Simulation summary

Crystal, Symmetry, Method, Remark, Total magnetic moment per atom [μ_B/atom]
Ni3Rh2AgGa4Bi, Cmcm, r2SCAN meta-GGA, -, 0.00
Ca2Hf2N3, R-3m, r2SCAN meta-GGA, -, 0.00
RbY3In2Se6, P-1, r2SCAN+rVV10, -, 0.00
Hf8B16H, P3m1, r2SCAN meta-GGA, -, 0.00
rhombohedral bismuth telluride, -, r2SCAN meta-GGA, -, 0.00
LaAl3C3, Pnma, r2SCAN meta-GGA, -, 0.00
AgAuAl2O4, P2/m, r2SCAN meta-GGA, -, 0.00
Ti2Ru8AlSi5, P4/mmm, r2SCAN meta-GGA, -, 0.00
Hg3Ti5Br10, Cm, rev-vdW-DF2, -, 0.00
OsSbO4, C2/c, r2SCAN meta-GGA, -, 0.00
Ag3NbSe4, P-43m, r2SCAN meta-GGA, -, 0.00
K2Na3In4I9, I4/mmm, r2SCAN+rVV10, -, 0.00
InPaO4, I41/a, r2SCAN meta-GGA, -, 0.00
BaSrSiO4, P212121, r2SCAN meta-GGA, -, 0.00
NiIrGe2, Pmc2_1, r2SCAN+rVV10, -, 0.00
Ti9S10, P6_3/mmc, r2SCAN+rVV10, the magnetic order is undecided, 0.00
Zr4Mn3Fe3Co2, P-6m2, r2SCAN meta-GGA, -, 1.29
ThTcCoSi2, I-4m2, r2SCAN meta-GGA, -, 0.00
Cu2Si7O15, P2_1, HSEsol, -, 0.00
Ti2RuAl, Fm-3m, r2SCAN meta-GGA, -, 0.00
TaRh6In5, P4/mmm, r2SCAN meta-GGA, -, 0.00
Ti2W3N5, Ama2, r2SCAN meta-GGA, -, 0.00
MgV10Cu7, C2/m, r2SCAN meta-GGA, -, 0.01
TbPt3H, R3m, r2SCAN meta-GGA, 4f moments left out, 0.00
Sr4PtO6, R-3c, GGA-PBEsol, -, 0.00
Ca2MnZr3O9, P-3, r2SCAN meta-GGA, -, 0.00
Y7Cu16ZnO32, P1, HSE06 hybrid DFT, the magnetic order is undecided, 0.12
CaNiSi, Pnma, r2SCAN meta-GGA, -, 0.00
Na2Nb6C3O6, P63/mcm, r2SCAN meta-GGA, -, 0.00
Zr2TaInC2, P63/mmc, r2SCAN meta-GGA, -, 0.00
Zr3TaC4, Pm-3m, r2SCAN meta-GGA, -, 0.00
ZnHf4N3, P63/mmc, r2SCAN meta-GGA, -, 0.00